1. Bi₇O₅F₁₁ (C2): r2SCAN shifted to the HSE06 gap + SOC n(0) 2.03, optical dielectric constant 4.11, RI at 589 nm 2.08, optical anisotropy Δn in the long-wavelength limit 0.106, refractive-index anisotropy at 589 nm 0.125, Abbe coefficient 26
2. NiSiSe (Pca2₁): r2SCAN shifted to the HSE06 gap n(0) 4.73, optical dielectric constant 22.4, RI at 589 nm 5.60, optical anisotropy Δn in the long-wavelength limit 0.059, refractive-index anisotropy at 589 nm 0.634, photon energy hν at the 1 per micron onset of direct absorption 0.95 eV